Calculated properties

CoSbP [P2_1/c], conduction-band electrons / r2SCAN + SOC (remark: The undoped crystal's own electrons and holes change the coefficient by 10 μV/K or more up to 10¹⁸ per cm³ at 300 K, up to 10²⁰ at 600 K and up to 10²⁰ at 900 K, and the second set's often at heavier doping and lower temperature too. Those values, of which some even have their sign reversed, hang on the gap, and on giving electrons and holes the same relaxation time. r2SCAN usually makes a gap too narrow. HSE06 gives these bands a gap of 0.28 eV) / S at carrier concentration 1e+18 cm⁻³ and T = 300 K -159 uV/K / S at carrier concentration 1e+19 cm⁻³ and T = 300 K -343 uV/K / S at carrier concentration 1e+20 cm⁻³ and T = 300 K -178 uV/K / S at carrier concentration 1e+21 cm⁻³ and T = 300 K -96 uV/K
PdP2O6 [Pmna], valence-band holes / HSE06 + SOC (remark: The holes are so heavy that they may hop rather than move in bands, which the calculation assumes) / S at carrier concentration 1e+18 cm⁻³ and T = 300 K 781 uV/K / S at carrier concentration 1e+19 cm⁻³ and T = 300 K 583 uV/K / S at carrier concentration 1e+20 cm⁻³ and T = 300 K 384 uV/K / S at carrier concentration 1e+21 cm⁻³ and T = 300 K 187 uV/K
Ga2SnSe4 [Cccm], valence-band holes / r2SCAN + SOC / S at carrier concentration 1e+18 cm⁻³ and T = 300 K 454 uV/K / S at carrier concentration 1e+19 cm⁻³ and T = 300 K 260 uV/K / S at carrier concentration 1e+20 cm⁻³ and T = 300 K 109 uV/K / S at carrier concentration 1e+21 cm⁻³ and T = 300 K 33 uV/K
OsGe2 (osmium digermanide) [C2/m], conduction-band electrons / r2SCAN + SOC (remark: The undoped crystal's own electrons and holes change the coefficient by 10 μV/K or more up to 10²⁰ per cm³ at 300 K, up to 10²⁰ at 600 K and up to 10²¹ at 900 K, and the second set's often at heavier doping and lower temperature too. Those values, of which some even have their sign reversed, hang on the overlap, and on giving electrons and holes the same relaxation time. HSE06 gives these bands a gap of 0.22 eV) / S at carrier concentration 1e+18 cm⁻³ and T = 300 K 38 uV/K / S at carrier concentration 1e+19 cm⁻³ and T = 300 K 34 uV/K / S at carrier concentration 1e+20 cm⁻³ and T = 300 K -10 uV/K / S at carrier concentration 1e+21 cm⁻³ and T = 300 K -49 uV/K
SrMg5Sb4 [P-3m1], conduction-band electrons / r2SCAN + SOC (remark: The undoped crystal's own electrons and holes change the coefficient by 10 μV/K or more up to 10¹⁹ per cm³ at 900 K, and the second set's often at heavier doping and lower temperature too. Those values hang on the gap, and on giving electrons and holes the same relaxation time. r2SCAN usually makes a gap too narrow. HSE06 gives these bands a gap of 0.71 eV) / S at carrier concentration 1e+18 cm⁻³ and T = 300 K -516 uV/K / S at carrier concentration 1e+19 cm⁻³ and T = 300 K -319 uV/K / S at carrier concentration 1e+20 cm⁻³ and T = 300 K -133 uV/K / S at carrier concentration 1e+21 cm⁻³ and T = 300 K -20 uV/K
chalcopyrite CGSe, conduction-band electrons / r2SCAN + SOC (remark: The undoped crystal's own electrons and holes change the coefficient by 10 μV/K or more up to 10¹⁸ per cm³ at 900 K, and the second set's often at heavier doping and lower temperature too. Those values hang on the gap, and on giving electrons and holes the same relaxation time. r2SCAN usually makes a gap too narrow. HSE06 gives these bands a gap of 1.30 eV) / S at carrier concentration 1e+18 cm⁻³ and T = 300 K -184 uV/K / S at carrier concentration 1e+19 cm⁻³ and T = 300 K -61 uV/K
B20 PtAl [P213], holes / HSE06 + SOC / S at carrier concentration 1e+18 cm⁻³ and T = 300 K 17 uV/K / S at carrier concentration 1e+19 cm⁻³ and T = 300 K 17 uV/K / S at carrier concentration 1e+20 cm⁻³ and T = 300 K 19 uV/K / S at carrier concentration 1e+21 cm⁻³ and T = 300 K 24 uV/K
WSeS (tungsten sulfide selenide) [P-3m1], valence-band holes / HSE06 + SOC / S at carrier concentration 1e+18 cm⁻³ and T = 300 K 450 uV/K / S at carrier concentration 1e+19 cm⁻³ and T = 300 K 256 uV/K / S at carrier concentration 1e+20 cm⁻³ and T = 300 K 93 uV/K / S at carrier concentration 1e+21 cm⁻³ and T = 300 K 35 uV/K